Within r2SCAN, polar orthorhombic (Pca21) HfO2 with La on 12.5% of the cation sites and Mo on 6.25% of the cation sites (stress-free, one quasi-random Hf26La4Mo2O64 cell) (remark: not checked against measurements) is found to have a unit-cell dimension a of 5.354 Å, a b lattice parameter of 5.118 Å and a unit-cell parameter c of 5.139 Å.
Within r2SCAN, wurtzite-structure AlN with an overall cation-site Sc fraction of 16.7% and the dopants filling adjacent cation layers along c in turn (fully relaxed Al40Sc8N48 supercell) is found to have a unit-cell dimension a of 3.172 Å and a unit-cell parameter c of 5.065 Å.
Within PBEsol, vacancy-compensated Sc-doped Pca2₁ Hf0.5Zr0.5O2, Sc on 6.25% of cation sites and vacancies on 1.56% of O sites ((111) film, +1% epitaxial strain, one Hf15Zr15Sc2O63 SQS supercell) (remark: not checked against measurements) is found to have a unit-cell dimension a of 5.252 Å, a b lattice parameter of 5.050 Å and a unit-cell parameter c of 5.090 Å.
Within LDA, polar orthorhombic (Pca21) ZrO2 with Gd on 6.25% of the cation sites, Ce on 3.12% of the cation sites and compensating vacancies on 1.56% of the O sites (stress-free, one quasi-random Zr29Gd2CeO63 cell) (remark: not checked against measurements) is found to have a unit-cell dimension a of 5.228 Å, a b lattice parameter of 5.049 Å and a unit-cell parameter c of 5.076 Å.
GaN with 16.7% cation-site B doping in the layered-hexagonal (h-BN-type) phase, layers held planar (epitaxial constraint: wurtzite-phase (0001), biaxial strain +3%, single quasirandom configuration, Ga40B8N48) was studied in LDA (remark: not checked against measurements), where its unit-cell dimension a equals 3.140 Å and its unit-cell parameter c equals 4.972 Å.
Within LDA, In-substituted wurtzite Al0.83Sc0.17N (12.5% cation-site substitution) (unstressed, disorder represented by a single Al34Sc8In6N48 quasirandom cell) (remark: not checked against measurements) is found to have a unit-cell dimension a of 3.207 Å and a unit-cell parameter c of 5.065 Å.
Within LDA, TiO2 with a rutile-type crystal structure ((100) film clamped to the lattice of RuO2, space group Pnn2, the ideal rutile cell's axes) (remark: not checked against measurements) is found to have a length of lattice vector a of 4.523 Å, a b-axis lattice constant of 4.430 Å, a c-axis length of 3.077 Å and a Vf.u. of 30.83 Å^3.
Within RPBE, Si in Fd-3m (under a constant hydrostatic pressure of 8 GPa) is found to have a length of lattice vector a of 5.355 Å.
a random wurtzite Zn0.917Mg0.083O alloy was studied in r2SCAN, where its a-axis length equals 3.237 Å, its lattice constant c equals 5.206 Å, its mean first-neighbor Mg-O distance equals 1.964 Å and its mean first-neighbor O-Zn distance equals 1.973 Å.
wurtzite AlN with Mg on 16.7% of the cation sites and Hf on 16.7% of the cation sites ((0001) film at -3% biaxial strain, one quasi-random Al32Mg8Hf8N48 cell) was studied in LDA (remark: not checked against measurements), where its unit-cell dimension a equals 3.122 Å and its unit-cell parameter c equals 5.139 Å.
rutile TiO2 with 2 Y_Ti and 1 V_O per 12-f.u. cell (most stable configuration found, cell and ions fully relaxed, P1 symmetry, ideal rutile axes (a ≤ b)) was studied in LDA (remark: not checked against measurements; the rutile cell can't hold a distortion that may lower it), where its length of lattice vector a equals 4.616 Å, its b-axis lattice constant equals 4.630 Å, its c-axis length equals 3.054 Å, its Vf.u. equals 32.56 Å^3 and its largest cell-angle deviation Δθ_max from 90° equals 4.0 degrees.
Lu-doped zinc-blende Al0.83Sc0.17N (4.17% of cations replaced) (unstressed, disorder represented by a single Al38Sc8Lu2N48 quasirandom cell) was studied in r²SCAN+rVV10 (remark: not checked against measurements), where its unit-cell dimension a equals 4.478 Å.
Within r2SCAN, ZB Zn0.67Mg0.33O containing gallium dopants on 12.5% of cation sites and compensating cation vacancies at a site fraction of 6.25% (unstressed, disorder represented by a single Zn23Mg16Ga6O48 quasirandom cell) (remark: not checked against measurements) is found to have a unit-cell dimension a of 4.551 Å.
wurtzite GaN with Gd on 8.33% of the cation sites ((0001) film at +1% biaxial strain, one quasi-random Ga44Gd4N48 cell) was studied in r²SCAN+rVV10 (remark: not checked against measurements), where its unit-cell dimension a equals 3.267 Å and its unit-cell parameter c equals 5.186 Å.
ZrO2:Ge (Pca2₁, Ge on 6.25% of cation sites) ((001) film, -3% epitaxial strain, one Zr30Ge2O64 SQS supercell) was studied in r²SCAN+rVV10 (remark: not checked against measurements), where its unit-cell dimension a equals 5.137 Å, its b lattice parameter equals 4.891 Å and its unit-cell parameter c equals 5.169 Å.
Within PBEsol, LaAlO3 (perovskite) ((110)-oriented film under +2% biaxial strain, space group C2/c, pseudocubic setting with a ≤ b) (remark: not checked against measurements) is found to have a length of lattice vector a of 3.795 Å, a b-axis lattice constant of 3.795 Å, a c-axis length of 3.855 Å, a Vf.u. of 55.50 Å^3, an average cation–anion–cation bond angle between linked octahedra of 166.3 degrees and a largest cell-angle deviation Δθ_max from 90° of 1.8 degrees.